Within LDA (VWN), TiNbWAl (I4/mmm) (remark: doubtful: it includes the strain energy of another functional's geometry) is found to have an alloy formation enthalpy from the P4/mmm parent compounds Ti<sub>2</sub>WAl and Nb<sub>2</sub>WAl of -25.68 meV per atom.
Within SCAN, TiNb3W2Al2 (I4mm) (remark: doubtful: it includes the strain energy of another functional's geometry) is found to have an alloy formation enthalpy from the P4/mmm parent compounds Ti<sub>2</sub>WAl and Nb<sub>2</sub>WAl of -19.44 meV per atom.